Simulation summary

4H-carborundum in P6₃mc, #186, (Oᵢ + B(C)) complex, 4H polytype, charge +1, Cs symmetry, local vibrational mode: the highest of 4, mainly a stretch of O-B / RPBE at r2SCAN's lattice / harmonic wavenumber: 1200 cm-1
gaseous OsO2⁺, doublet, cation of: osmium dioxide / ωB97X-D3(BJ) / harmonic wavenumber (mode 1 of 3 in ascending order): 263 cm-1 / harmonic wavenumber (mode 2 of 3 in ascending order): 1020 cm-1 / harmonic wavenumber (mode 3 of 3 in ascending order): 1137 cm-1
low quartz (silicon(IV) oxide), (Hᵢ + Ga(Si)) complex, charge 0, C1 symmetry, local vibrational mode: the only one, mainly a stretch of O-H / PBEsol at r2SCAN's lattice / harmonic wavenumber: 3329 cm-1
Si(100)-(2×1), with one H on each dimer atom, band of the skeletal bend at Si bonded to C, two O and Si (mixed with the skeletal bend at Si bonded to four Si; the higher in wavenumber of 2 such; one mode per cell) at the reacting site after the step Si-H* + Si(nPr)(OMe)3 → Si-Si(nPr)(OMe)2* + MeOH, 1.2 nm² cell / rev-vdW-DF2 (remark: the product may have lower forms) / harmonic wavenumber: 404 cm-1